DFT results

crystal	case	method	remark	result
bcc W asymmetric Σ27 35.4° (1 $\bar{4}$ 1)/($\bar{1}$1 $\bar{4}$ 5) grain boundary with interstitial O	site at rank 1 of 88 in descending stability according to a machine-learned interatomic potential, solute atoms per area 0.78 nm⁻²	r2SCAN	-	minimum O-W distance 1.98 angstrom; QTAIM (Bader) atomic charge of the O solute -1.29 e; Voronoi volume of the oxygen solute atom 12.0 Å^3
S substituting for Ru at the Σ3 (112)[1-10] symmetric tilt grain boundary in CsCl-type RuAl	1.15 solute atoms per nm²	LAK + Landauer transport	the same calculation in r2SCAN missed its lab check on pure metals' clean boundaries; may not be converged	change in specific resistance relative to the clean grain boundary 0.278 fΩ m²; area-normalized resistance 0.975 fΩ m²; R̄ 57.1 %; Landauer G/A 0.5855 ×10¹⁵ S/m²
a-InGaZnO$_4$ (low density, 4.75 g/cc)	O atom (bonded to 1 In, 2 Ga and 1 Zn; to 1 In and 2 Ga without the defect; 3.90 Å from the defect) at an O vacancy (charge +2; the missing O was bonded to 2 In and 1 Zn; nearest metals In at 2.2 Å, Zn at 2.3 Å, In at 2.4 Å, Ga at 3.2 Å and In at 3.5 Å)	r2SCAN	not checked against measurements; a learned potential made the glass; includes a lasting rearrangement of the glass; without the cell's charged background, about 0.2 eV higher per unit of positive charge; with the core hole its sign may differ	initial-state ΔBE(O 1s) vs. the O mean in the defect-free film 0.33 eV; defect-induced initial-state shift in the O 1s binding energy of the same atom 0.57 eV
am-SiO$_2$ with a surface OH concentration of 4.1 per nm²	C atom (in a molecule with no bond to the surface; bonded to H, 2 C and Hf; one of 8 alike) of intact adsorbed Hf(MeCp)2Me(OMe), adsorption density 0.69 nm⁻²	r2SCAN+rVV10	one small patch, and a learned potential made the glass; the surface is metastable, as it has a lower form	r(C-H) 1.08 angstrom; smallest bond length d(C–C) 1.41 angstrom; longest C-C bond distance 1.42 angstrom; r(C-Hf) 2.55 angstrom; height z (z = 0 at the top heavy atom of the adsorbate-free surface) 1.3 angstrom
β-Si3N4(0001) with 6.0 NH2 and 6.0 NH per nm²	surface N atom (bonded to 2 H and 2 Si; donating 2 H bonds to N; 1.4 Å below the adsorbate-free surface's top heavy atom) beside the adsorbed product of the step N-H* + WF6 → N-WF5* + HF, coverage 0.67 per nm²	PBEsol ΔSCF on r2SCAN+rVV10 geometries	its lab check passed, but had no case like this; the product may have lower forms	N 1s binding energy (referenced to the vacuum level of the adsorbate-free surface, calibrated to one measured line) 402.89 eV; N 1s relative binding energy (substrate line set to zero) 2.33 eV
hydrogen-terminated GaN(0001) surface	reaction Mg(C5H5)2(g) + H* → MgC5H5* + C5H6(g) (exchange with a surface group; the molecule's C atom bonds to the surface group's H atom, and the rest of the molecule stays on the surface) at a surface Ga atom, H coverage of 3/4 monolayer, surface supercell of 1.05 nm²	transition-state theory on HSE06-D3(BJ)//r2SCAN+rVV10	not checked against measurements; crowded by its periodic images; other bonds change too; the products lie above the transition state	log10 of the rate constant in s⁻¹ from the adsorbed state at 700 °C 5.9; log10 of the rate constant in s⁻¹ from the adsorbed state at 900 °C 7.1; log10 of the rate constant in s⁻¹ from the adsorbed state at 1100 °C 7.9
lone rhodium (Rh) atom on free-standing pristine graphene, lattice stretched 6% in both in-plane directions	-	RPBE on r2SCAN+rVV10 geometries	the same calculation in r2SCAN+rVV10 missed its lab check	binding energy at the most stable site, relative to the free atom (positive = bound) 1.53 eV; E$_{TS}$ − E$_{free}$ atom for penetration through the sheet 2.93 eV
beta-silicon carbide	Zn$_\text{C}$, charge state +4, off-site Zn (interstitial–vacancy-like), free-carrier scattering neglected, defect concentration 1×10²⁰ cm⁻³	PBEsol (partly with r2SCAN force constants) + T-matrix and Boltzmann transport	the same calculation in r2SCAN missed its lab check on dopants that give free carriers; from a small supercell, whose images affect the defect strongly	mean phonon-defect scattering rate τ⁻¹ at 2 THz from the mass perturbation V$_M$ alone 0.31 ns⁻¹; mean phonon-defect scattering rate τ⁻¹ at 3 THz from the mass perturbation V$_M$ alone 2.1 ns⁻¹; mean phonon-defect scattering rate τ⁻¹ at 4 THz from the mass perturbation V$_M$ alone 9.9 ns⁻¹; mean phonon-defect scattering rate τ⁻¹ at 6 THz from the mass perturbation V$_M$ alone 150 ns⁻¹; mean phonon-defect scattering rate τ⁻¹ at 8 THz from the mass perturbation V$_M$ alone 95 ns⁻¹; mean phonon-defect scattering rate τ⁻¹ at 12 THz from the mass perturbation V$_M$ alone 59 ns⁻¹